DFT results

## thermal ALD of Rh on Rh(111) from Rh(MeCp)(chd), then HCHO, doses: 10 Pa for 2 s then 100 Pa for 10 s, with 5 s purges, chd: 1,3-cyclohexadiene
a mean-field microkinetic model on r2SCAN+rVV10//rev-vdW-DF2 (worse than guessing on published processes) results
remark: this model missed its lab check; the model has no sink for the precursor's carbon, so any that stays limits growth; the slab's lower magnetic state isn't used; no growth of Rh, with solid C favoured; that may be false, as this functional puts deposition too far uphill
net areal density of Rh atoms added per cycle at 100 °C: 0.00 atoms/nm²
net areal density of Rh atoms added per cycle at 200 °C: 0.00 atoms/nm²
net areal density of Rh atoms added per cycle at 300 °C: 0.00 atoms/nm²
net areal density of Rh atoms added per cycle at 400 °C: 0.00 atoms/nm²